Calculated properties

Nd3Cu3Sb4 (neodymium copper antimonide) [R-3m] was studied in r2SCAN+rVV10, where its D_calc equals 7.56 g/cc, its energy above the convex hull of competing phases equals 85 meV atom⁻¹ and its electronic density of states at the Fermi level N(E_F) equals 0.11 per eV per atom. Within DFT-r2SCAN, Ba3SrZr4O11Te [P4/nmm] is found to have a V/N of 16.5 Å3/atom.